Computed values

formula & space group & method & remark & result \\
\hline
AuCu4Sb & F-43m & HSE06 hybrid DFT & without LO-TO splitting & highest Γ-point phonon frequency 287 1/cm \\
NaZnCl$_{3}$ & R$\bar{3}$ & DFT-LDA & - & atomic volume 21 Å³/atom \\